DFT (LDA) predicts that anatase TiO$_{2}$ co-doped with 1 La and 1 V on Ti sites per 16 formula units (relaxed to zero stress, lowest-energy configuration sampled, SG P1, axes as in ideal anatase, a ≤ b) (remark: not checked against measurements; includes local shifts around the defects) has a mean polar off-centring of titanium along the a axis of 0.002 Å, a mean Ti polar displacement along the b axis of 0.004 Å and an avg. Ti polar shift ∥ c of 0.054 Å.

DFT-PBEsol gives Ruddlesden-Popper-type Sr$_{5}$Ti$_{4}$O$_{13}$ with tin substituting for 1 of the titanium atoms in 2 formula units (stress-relaxed, space-group P1, aristotype Ruddlesden-Popper axes labelled so that a ≤ b) (remark: not checked against measurements; functionals disagree on whether it's polar; includes local shifts around the defects) a mean polar off-centring of titanium along the a axis of 0.009 Å, a mean Ti polar displacement along the b axis of 0.008 Å and an avg. Ti polar shift ∥ c of 0.003 Å.

DFT-PBEsol gives a rutile-based superlattice of TiO$_{2}$ and HfO$_{2}$ layered parallel to the (101) plane (alternating 1 and 3 cation planes, zero stress, space group Pc, ideal rutile axes) (remark: not checked against measurements; undoped rutile TiO2 comes out much too soft) a mean polar off-centring of titanium along the a axis of 0.156 Å, a mean Ti polar displacement along the b axis of 0.000 Å and an avg. Ti polar shift ∥ c of 0.077 Å.

DFT-PBEsol gives BaTiO$_{3}$ (perovskite, 8 f.u. cell, 1 Y in place of Ba, 1 Al in place of Ti) (single SQS, zero stress, space group Cm, pseudocubic a ≤ b ≤ c) (remark: not checked against measurements; includes local shifts around the defects) a mean polar off-centring of titanium along the a axis of 0.028 Å, a mean Ti polar displacement along the b axis of 0.028 Å and an avg. Ti polar shift ∥ c of 0.130 Å.

DFT-PBEsol predicts that layered perovskite Sr$_{4}$Ti$_{3}$O$_{10}$ (Ruddlesden-Popper) with 2 La in place of Sr and 2 Sc in place of Ti for every 2 formula units (lowest-energy arrangement found, stress-free, space group P1, axes of the ideal Ruddlesden-Popper cell with a ≤ b) (remark: not checked against measurements; the Ruddlesden-Popper cell can't hold tilts that may lower it; includes local shifts around the defects) has a mean polar off-centring of titanium along the a axis of 0.015 Å, a mean Ti polar displacement along the b axis of 0.018 Å and an avg. Ti polar shift ∥ c of 0.027 Å.

DFT (LDA) predicts that rutile TiO2 with 4 P for Ti and 1 Ti vacancy in 12 formula units (lowest arrangement found, stress-free, space group C2, the ideal rutile cell's axes a ≤ b) (remark: not checked against measurements; the rutile cell is partly reconstructed; undoped rutile TiO2 comes out much too soft; includes local shifts around the defects) has a mean polar off-centring of titanium along the a axis of 0.287 Å, a mean Ti polar displacement along the b axis of 0.029 Å, an avg. Ti polar shift ∥ c of 0.237 Å and a formal-charge ionic polarization of 40.2 μC cm⁻².